Computed values

At the HSEsol level, Mg5Lu (space group P4/mmm) shows a density of electronic states g(E) within roughly 0.2 eV on either side of the Fermi level of 0.338 states/eV per atom. At the Stillinger-Weber (force field) level, CdHg4Se3STe (space group C2221, #20) (biaxially strained by +2% in the (010) plane, cell otherwise fixed) shows a strain energy per atom of 7.680 meV atom⁻¹ and a mean biaxial stress (tension positive) of 2.101 GPa. At the LDA level, Hf8FeCoZn2 (space group I4/mmm) shows a net spin moment of 0.06 μB per atom. At the PBEsol+DMFT level, Fe2CoGe (space group F-43m, #216) (uniaxially strained by +2% along [001], zero transverse strain) shows a largest paramagnetic-state d-shell local moment at long times of 2.470 Bohr magnetons and a maximum equal-time d-shell moment of 2.693 Bohr magnetons. At the PET-MAD-S 1.6 (machine-learned potential) level, Ag3PS4 (space group I-42m) (-3% biaxial strain in the (001) plane, other dimensions held) shows a strain energy per atom of 16.09 meV atom⁻¹ and a mean biaxial stress (tension positive) of -4.214 GPa. According to PBEsol+D3(BJ), Sr4PBiS (space group I4mm, #107) (at 1 GPa) has a mh* (harmonic average over directions) of 0.392 m_0. At the r²SCAN level, PbCdSe2 (space group P3m1, #156) shows a cell volume per atom of 33.7 Å³/atom. At the rev-vdW-DF2 level, VSn3Se8 (space group P-3m1, #164) shows a cell volume per atom of 24.5 Å³/atom.